First-principles data

| crystal | symmetry | method | result |
|---|---|---|---|
| tetragonal Sr2Rh4PdSn3 intermetallic | P-4m2 | r2SCAN | formation energy -0.58 eV/atom |
| ScGa2AlO6 | C2/c | r2SCAN | gap slope with pressure 32.8 meV/GPa; calculated gap slope with log volume -5.95 eV; calculated least direct gap slope with log volume -6.03 eV; hydrostatic bulk modulus 181 GPa |
| tetragonal Mg3CuAu12 intermetallic | P4/mmm | r2SCAN | permittivity at 633 nm (ε1) -11; permittivity at 633 nm (ε2) 4.7 |
| orthorhombic CaB5O7F3 | Cmc21 | r2SCAN shifted to the HSE06 gap | refractive index at long wavelengths 1.52; electronic permittivity 2.32; refractive index at 589 nm 1.53; birefringence at long wavelengths 0.058; birefringence at 589 nm 0.060; Abbe number 100 |